At the GGA-PBEsol level, AgNiTe2 in R-3m shows a DOS near E_F (about ±0.4 eV) of 0.541 states/eV per atom.
According to GGA-PBEsol, monoclinic Ca₃Ni₆Pd₂Pt in C2/m, No. 12 (remark: doubtful: it relaxed to a cell whose proportions differ from the given one's by over 8%) has a DOS near E_F (about ±0.4 eV) of 0.971 states/eV per atom, a spin polarisation in the vicinity of the Fermi level of -13.55 % and a maximum site-projected spin moment of 0.207 Bohr magnetons.
According to r²SCAN, rhombohedral Ag₁₃Bi₆Mn₂O₁₈ in R3m, No. 160 (far pair) has a DOS near E_F (about ±0.4 eV) of 0.049 states/eV per atom, a spin polarisation in the vicinity of the Fermi level of 26.86 %, a net magnetic moment of the simulation cell (spin only) of 7 Bohr magnetons and a maximum site-projected spin moment of 4.245 Bohr magnetons.
At the r²SCAN level, the point defect W_Nb⁰ (site 2 of 4) in triclinic Nb₄W₃ in P1, No. 1 (35-atom cell) shows a DOS near E_F (about ±0.4 eV) of 0.750 states/eV per atom.
According to optPBE-vdW, the point defect Vac_Cu⁰ in tetragonal Cu₂MgRh in P4/mmm, No. 123 (32-atom cell) has a DOS near E_F (about ±0.4 eV) of 0.535 states/eV per atom.
According to r²SCAN, tetragonal Al₂Ga₂La in I4/mmm, No. 139 has a DOS near E_F (about ±0.4 eV) of 0.415 states/eV per atom.
According to HSE, monoclinic S₂Sc₆SeTe₃ in C2/m, No. 12 has a DOS near E_F (about ±0.4 eV) of 0.347 states/eV per atom.
At the HSEsol level, As substituting for Si (next to 4 Co and 6 Si) in MoRuCoSi3 in R3m (1 in 18) (remark: doubtful: the cell isn't fully relaxed) shows a DOS near E_F (about ±0.4 eV) of 0.242 states/eV per atom.
According to r²SCAN, V substituting for Pd in TaPd2 in Immm (1 in 18) has a DOS near E_F (about ±0.4 eV) of 0.603 states/eV per atom, a spin polarisation in the vicinity of the Fermi level of 1.84 %, a net magnetic moment of the simulation cell (spin only) of 3.403 Bohr magnetons and a maximum site-projected spin moment of 2.371 Bohr magnetons.
At the rVV10 level, rhombohedral MoS₃SeTa in R3m, No. 160 shows a DOS near E_F (about ±0.4 eV) of 0.391 states/eV per atom.
According to GGA-PBEsol, the point defect Rh_Pt⁰ in tetragonal BPt₂Rh₄Sc₂ in I4/mmm, No. 139 (36-atom cell) has a DOS near E_F (about ±0.4 eV) of 0.638 states/eV per atom.
According to mBEEF, tetragonal Ga₄Ni₃RuY₂ in P-4m2, No. 115 has a DOS near E_F (about ±0.4 eV) of 0.540 states/eV per atom.
According to HSEsol, Mg12In3Bi in P4/mmm (remark: doubtful) has a DOS near E_F (about ±0.4 eV) of 0.326 states/eV per atom.
According to optPBE-vdW, the point defect Nb_Ti in cubic CoMnPtTi in F-43m, No. 216 (1 in 8) has a DOS near E_F (about ±0.4 eV) of 0.944 states/eV per atom, a spin polarisation in the vicinity of the Fermi level of -15.58 %, a net magnetic moment of the simulation cell (spin only) of 41.98 Bohr magnetons and a maximum site-projected spin moment of 3.516 Bohr magnetons.
According to N12, Ta5GaSi2 in Fmmm has a DOS near E_F (about ±0.4 eV) of 0.292 states/eV per atom.
According to HSE, tetragonal CoNb₂Rh in P4/mmm, No. 123 has a DOS near E_F (about ±0.4 eV) of 0.773 states/eV per atom.